Calculated properties

Task: estimate the r2SCAN+U shifted to the HSE06 gap result for LaMgFe2O6 [P1].
Answer: refractive index at 589 nm (at 31° from b) 1.77, refractive index at 589 nm (at 31° from a) 2.03 and refractive index at 589 nm (at 37° from c) 2.14

Q: What does r2SCAN shifted to the HSE06 gap give for cooperite (platinum monosulfide)?
A: The refractive index at 589 nm (across c) is 3.44 and the refractive index at 589 nm (along c) is 4.33.

Task: estimate the r2SCAN+rVV10 shifted to the HSE06 gap result for trigonal Mg3Ge2O5(OH)4 [P31m].
Answer: refractive index at 589 nm (across c) 1.61 and refractive index at 589 nm (along c) 1.65

Q: What does r2SCAN+rVV10 shifted to the HSE06 gap give for orthorhombic PtHI [Ama2]?
A: The refractive index at 589 nm (along a) is 4.17, the refractive index at 589 nm (along b) is 3.39 and the refractive index at 589 nm (along c) is 2.36.

Q: What does r2SCAN+rVV10 shifted to the HSE06 gap give for monoclinic C8H10O3 [P2_1]?
A: The refractive index at 589 nm (at 29° from a) is 1.57, the refractive index at 589 nm (along b) is 1.67 and the refractive index at 589 nm (at 28° from c) is 2.22.

Q: What does r2SCAN+rVV10 shifted to the HSE06 gap give for orthorhombic CsSi3As3 [Pbam]?
A: The refractive index at 589 nm (along a) is 3.19, the refractive index at 589 nm (along b) is 3.01 and the refractive index at 589 nm (along c) is 3.43.

Task: estimate the r2SCAN+rVV10 shifted to the HSE06 gap result for monoclinic CsKSiTeS2 [C2/m].
Answer: refractive index at 589 nm (along b) 1.97, refractive index at 589 nm (perpendicular to the bc plane) 2.10 and refractive index at 589 nm (along c) 2.24

Q: What does r2SCAN+rVV10 shifted to the HSE06 gap give for tetragonal Rb2AgBrCl6 [I4/mmm]?
A: The refractive index at 589 nm (across c) is 1.97 and the refractive index at 589 nm (along c) is 2.20.